Computed values

zirconium disilicide (Cmcm, #63), In diffusion via vacancies, substitutional on the Si site, bound to V_Si, lattice parameters c < a < b by RPBE on r2SCAN geometries (remark: not checked against measurements; activation energies built on it missed their lab check) -> migration barrier within the (010) plane 0.96 eV, upper bound on the migration barrier for three-dimensional diffusion 2.27 eV, peak energy of the highest impurity–vacancy exchange step, measured from the most strongly bound impurity–vacancy pair 0.43 eV
additional Ar atom in a-TaN, in one cell, at the most stable site, with nearby atoms N 2.54, Ta 2.62, N 2.71, Ta 2.77, N 2.79, N 2.80, Ta 2.85, N 2.91, Ta 3.34 Å away by DFT-r2SCAN (remark: a most stable site has a host atom moved to another place, and a lower one may have been missed; a learned potential made the glass) -> partial charge on argon from Bader analysis -0.06 e, estimated argon partial volume v_Ar 11.1 Å^3, displacement of the most displaced host atom (N) 2.37 Å
Si2N2O (Cmc21), B on Si's site next to F on O's site, charge -1, spin 1/2, about C1 symmetry, nucleus: N with 3 Si at 1.70 to 1.80 Å, 1.8 Å from the atom with the most spin by DD-PBE0 on HSE06 geometries (remark: this charge is never the stable one) -> ¹⁴N isotropic hyperfine coupling constant 5.96 MHz, ¹⁴N dipolar HFCC A_dip (A∥ = A_iso + 2A_dip) 0.73 MHz, ¹⁴N nuclear quadrupole coupling constant -2.38 MHz, spin density integrated over the atom's Voronoi cell 0.015 electrons
a-InGaZnO₄ at a low density of 5.53 g/cm³, O atom (neighbours Ga at 1.84 Å (which has 4 O), In at 2.10 Å (4 O), In at 2.14 Å (4 O); 3.48 Å from the defect) at an O vacancy (charge 0; the missing O was bonded to 3 In and 1 Zn; nearest metals In at 1.7 Å, Zn at 2.0 Å, In at 2.5 Å, In at 2.9 Å and In at 2.9 Å), spectrum broadened by 1 eV, photon energies calibrated using the experimental ZnO peak by LAK with a full core hole on r2SCAN geometries (remark: not checked against measurements; a learned potential made the glass) -> absolute height of the 1st of 4 peaks in the oxygen K-edge absorption spectrum 0.90 Mb, oxygen K-edge photoabsorption cross section at peak 2 of 4 0.55 Mb, O K-edge XANES peak cross-section (peak 3 of 4) 0.45 Mb, O K-edge XAS peak cross-section (peak 4 of 4) 0.35 Mb
thermal MoF₅/NH₃ ALD of Mo₂N on β-Mo₂N(001) with Mo/N termination, doses: 10 Pa for 2 s then 100 Pa for 10 s, with 5 s purges by a mean-field microkinetic model on r2SCAN+rVV10//rev-vdW-DF2 (worse than guessing on published processes) (remark: this model missed its lab check; the model lacks some of a nitride's states, so a lack of growth may be false; growth from the precursor alone may be false; saturation is unsure, as dense layers rebuild the surface; no growth of Mo2N; that may be false, as this functional puts deposition too far uphill; the outcome rests on a by-product's vapour pressure, which is very unsure) -> net growth per cycle (GPC) of Mo at 300 °C 0.00 atoms/nm², net growth per cycle (GPC) of N at 300 °C 0.00 atoms/nm²
non-crystalline In–Ga–Zn oxide with [In]:[Ga]:[Zn] = 1:3:2, In atom (with a share of the trapped electrons; neighbours O at 2.09, 2.18, 2.38 and 2.40 Å; nearest metal Zn at 2.88 Å; 1.54 Å from the defect) at an O vacancy (charge 0; the missing O was bonded to 1 In, 1 Ga and 2 Zn; nearest metals In at 1.5 Å, Zn at 1.8 Å, Ga at 2.0 Å, Zn at 2.5 Å and Ga at 3.6 Å) by HSE06 ΔSCF on r2SCAN geometries (remark: not checked against measurements; a learned potential made the glass) -> In 3d core-level binding energy shift relative to the In average in the defect-free film -0.74 eV
zinc-blende GaAs (F-43m), Os on Ga's site, charge 0, spin 1/2, about C3v symmetry, nucleus: As with 1 Os at 2.38 Å and 3 Ga at 2.46 to 2.49 Å, 2.38 Å from the atom with the most spin, mean of 3 alike by PBEsol on HSE06 geometries (remark: sensitive to the k-mesh; rough, as it's sensitive to the k-mesh; the isotropic part lacks core polarization; in a test radical the isotropic part was over 25% off the all-electron value) -> isotropic part of the ⁷⁵As hyperfine interaction -4.92 MHz, ⁷⁵As dipolar hyperfine coupling A_dip (A∥ = A_iso + 2A_dip) -2.69 MHz
F-covered Ge(111), reaction H(g) + F* → HF(g) (abstraction by a radical) at a surface Ge atom, 1.25 nm² cell by HSE06-D3(BJ)//r2SCAN+rVV10 with a CCSD(T) cluster correction (remark: not checked against measurements) -> energy of adsorption before reaction, with negative values for bound states -0.01 eV, reaction energy ΔE, separated reactants → separated products -1.44 eV, energy of reaction from isolated reactants to adsorbed products, before any product desorbs -1.78 eV, E_des (product) 0.34 eV
corundum (aluminum oxide), Y_Al–Y_Al center, charge +1, spin 1/2, about C1 symmetry, nucleus: Al with 6 O at 1.85 to 1.97 Å, 1.88 Å from the atom with the most spin by DD-PBE0 on HSE06 geometries (remark: the isotropic part lacks core polarization) -> ²⁷Al isotropic hyperfine coupling constant -15.5 MHz, ²⁷Al dipolar hyperfine coupling b (A∥ = a_iso + 2b) 0.84 MHz
uncovered (111) face of In₂O₃ in its bixbyite form, F atom (in FXe; bonded to Xe) of reacted XeF2 (split into FXe (on O) and F (on In)), coverage 0.56 × 10¹⁴ cm⁻² by r2SCAN on r2SCAN+rVV10 geometries (remark: other products may be lower) -> ground-state q_Bader(F) -0.60 e
P (Cmce), black-phosphorus-type structure, axes a < c < b, in shear on (010) along [101], other stresses relaxed by r2SCAN+rVV10 -> shear-induced dilatation at 15.8% shear strain 2.1 %, shear-induced dilatation at 17.5% shear strain 2.5 %
one Zr atom on free-standing monolayer GaS with one S vacancy in the upper face by HSE06+rVV10 on r2SCAN+rVV10 geometries (remark: not checked against measurements; may not be converged; leaving the opening costs more; a lower state that displaces an atom of the sheet isn't counted) -> barrier to cross the sheet from its most stable binding site 1.61 eV